First-principles data

r²SCAN gives the (100) surface of MgZn2O3 in Imm2 (ending in MgZn2O3 over MgZn2O3, from the bulk band edges) a CBM depth below vacuum of 3.9 eV. r2SCAN+U predicts that the BaNi₃V₂O₈(OH)₂ (011̄5) surface in R3̄m (outermost layer a half layer of Ni, subsurface 2 O and O, from the bulk band edges) has a CBM depth below vacuum of 3.2 eV. r²SCAN gives the (102) surface of Zn3MnSe4 in I-42m (ending in Zn3MnSe4 over Zn3MnSe4, from the bulk band edges) a CBM depth below vacuum of 3.9 eV. r²SCAN predicts that a (0001)-oriented surface of indium gallium oxide InGaO₃ in R3̄ (outermost layer Ga, subsurface 3 O, from the bulk band edges) has a CBM depth below vacuum of 4.6 eV. HSE predicts that the (10-11) surface of BaCa2Se3 in P-3m1 (ending in half a plane of Se over Ca, Se and Ba, from the bulk band edges) has a CBM depth below vacuum of 2.6 eV. r²SCAN gives the (001) surface of Zn2TiO4 in Imma (ending in Ti2O4 over Zn, from the bulk band edges) a CBM depth below vacuum of 4.4 eV. r²SCAN gives the silver gallium disulfide (010) surface in Pna2₁ (outermost layer S, subsurface AgGa, from the bulk band edges) a CBM depth below vacuum of 4.5 eV. HSE gives a (101)-oriented surface of barium magnesium bismuth fluoride BaMgBiF in P4/nmm (outermost layer Bi, subsurface MgF, from the bulk band edges) a CBM depth below vacuum of 3.1 eV. r²SCAN gives the SnSi₂O₆ (100) surface in C2/c (outermost layer 2 O, subsurface Si, from the bulk band edges) a CBM depth below vacuum of 4.6 eV. HSE gives a (101)-oriented surface of barium iron oxide Ba₃Fe₂O₆ in I4/mmm (outermost layer FeO, subsurface O, from the bulk band edges) a CBM depth below vacuum of 2.1 eV. r2SCAN+rVV10 predicts that the (100) surface of Se2O5 in P21/c (ending in 2 O over 3 O, from the bulk band edges) has a CBM depth below vacuum of 4.8 eV. HSE predicts that a (201)-oriented surface of strontium lanthanum oxide Sr₃La₄O₉ in Cc (outermost layer La, subsurface 2 O and LaO, from the bulk band edges) has a CBM depth below vacuum of -0.8 eV. r2SCAN+rVV10 predicts that the orthorhombic caesium calcium iodide (010) surface (outermost layer CsI, subsurface I, from the bulk band edges) has a CBM depth below vacuum of 1.2 eV. r²SCAN predicts that a (111)-oriented surface of lanthanum gadolinium oxide La₃Gd₅O₁₂ in I2₁2₁2₁ (outermost layer 2 O, subsurface O, from the bulk band edges) has a CBM depth below vacuum of 1.5 eV. HSE predicts that a (111)-oriented surface of aluminum molybdenum sulfide AlMo₄S₈ in F4̄3m (outermost layer Mo, subsurface 3 S, from the bulk band edges) has a CBM depth below vacuum of 2.8 eV. HSE gives a (112)-oriented surface of strontium zinc molybdenum oxide Sr₂ZnMoO₆ in I4/m (outermost layer 2 O, subsurface O, from the bulk band edges) a CBM depth below vacuum of 3.7 eV.